First-principles data

| crystal | space group | case | functional | remark | result | observed |
|---|---|---|---|---|---|---|
| RbBr | P63/mmc | - | DFT-PBE | - | lowest optical phonon frequency at Γ (imaginary shown as negative) 33.76 cm-1; average electronic part of the relative permittivity 2.128; directionally averaged long-wavelength refractive index 1.459; birefringence (n<sub>e</sub> − n<sub>o</sub>) 0.044 | RbBr (Fm-3m): refractive index 1.553 (single crystal, at 589 nm, 298 K); RbBr (rock-salt, Fm-3m): electronic permittivity 2.33 (square of optical refractive index) |
| HfZrTi<sub>2</sub>N<sub>4</sub> | Pmmm, no. 47 | -0.8% (010) biaxial strain | MACE-MPA-0 (machine-learned potential) | - | elastic strain energy 2.534 meV atom⁻¹; average in-plane stress (σ<sub>xx</sub> + σ<sub>yy</sub>)/2 (tensile > 0) -4.721 GPa | - |
| HfSnS<sub>4</sub> | - | freestanding sheet | DFT-PBE | - | ionization energy 6.54 eV | - |
| In<sub>3</sub>N<sub>2</sub>Sb | I-4m2, no. 119 | - | DFT-PBE | - | density of states N(E) averaged over approximately E<sub>F</sub> ± 0.2 eV 0.336 states/eV per atom | - |
| Ba<sub>2</sub>ZnAsBi | Ima2, no. 46 | - | HSE06@PBE | - | calculated E<sub>gap</sub> 0.87 eV | - |
| PbO (lead(II) oxide) | - | freestanding sheet, uniaxial strain of +2.4% in the sheet plane, transverse to the shortest primitive vector | HSE03 | - | ionization energy 5.29 eV | - |
| YVAl6 | Fmm2 | - | DFT-PBEsol | - | density of states N(E) averaged over approximately E<sub>F</sub> ± 0.4 eV 0.475 states/eV per atom | - |
| Ti<sub>6</sub>ZnAlC<sub>2</sub> | P4/mmm, no. 123 | - | MACE-MPA-0 (machine-learned potential) | - | lowest optical phonon frequency at Γ (imaginary shown as negative) 109.8 cm-1 | - |
| tetragonal barium peroxide | - | - | DFT (r2SCAN) | - | bulk modulus 77 GPa | bulk modulus 105 GPa |
| WMo3S4Te4 | P3m1 | -1.5% uniaxial strain along [11-20] | PW91 | - | calculated E<sub>gap</sub> 0.00 eV | - |
| Ti4NbN5 | R-3m | - | DFT (LDA) | - | formation enthalpy -2.04 eV atom⁻¹ | - |
| MoVS2Se2 | P3m1 | +3% biaxial strain in the (0001) plane | DFT (LDA) | - | net magnetization 0.11 Bohr magnetons per atom | - |
| HfZrS<sub>2</sub>Se<sub>2</sub> | P-3m1, no. 164 | +2% (0001) biaxial strain | PET-OMAD-S+D3(BJ) (machine-learned potential) | without LO-TO splitting | highest phonon wavenumber at q = 0 (without LO–TO splitting) 309 cm-1 | - |
| FeCoPd2 | F-43m | - | DFT (r2SCAN) | - | average volume per atom 13.6 Å3/atom | - |
| Cd2ZnS2Se | P3m1 | +2.25% biaxial strain in the (0001) plane | DFT-PBEsol | - | relative change in the (0001) interplanar spacing -1.749 % | - |
| Ti<sub>5</sub>Pt<sub>5</sub>Ge<sub>3</sub>Si<sub>2</sub> | R3m, no. 160 | - | RPBE | doubtful: it includes the strain energy of another functional's geometry | formation enthalpy -0.86 eV atom⁻¹ | - |
| Ti4V3MoN4 | Pmm2 | - | DFT (LDA) | - | density of states N(E) averaged over approximately E<sub>F</sub> ± 0.4 eV 0.685 states/eV per atom | - |
| ZnSiP<sub>2</sub> (zinc silicon phosphide) | P3m1, no. 156 | - | DFT-PBE | - | average volume per atom 19.7 Å3/atom | - |
| Ti4CdSnC2 | P-6m2 | on the lattice of Zr4CdSnC2 | DFT (LDA) | - | average nearest-neighbour interatomic distance 2.441 Å; ⟨d<sub>NN</sub>⟩ (Ti site, 3-fold coordination) 2.186 Å | - |
| In<sub>5</sub>AlN<sub>6</sub> | Cm, no. 8 | - | DFT-PBEsol | - | shortest N–X distance (X in the first shell) 1.898 Å; distance from nitrogen to the furthest atom in its first coordination sphere 2.214 Å | - |
| Zn₄TeSSe₂ | P3m1, No. 156 | - | DFT (LDA) | - | calculated direct band gap 0.329 eV | - |
| ZrPCl | P3m1, no. 156 | +1.6% (0001) biaxial strain | HSE06@PBE | - | calculated direct band gap 2.804 eV | - |
| VMoSe<sub>4</sub> | P-6m2, no. 187 | in the unit cell of NbMoSe<sub>4</sub> | r2SCAN+rVV10 | - | calculated E<sub>gap</sub> 0.00 eV | - |
| wurtzite indium arsenide | - | - | DFT-PBE | - | lowest optical phonon frequency at Γ (imaginary shown as negative) 37.89 cm-1 | - |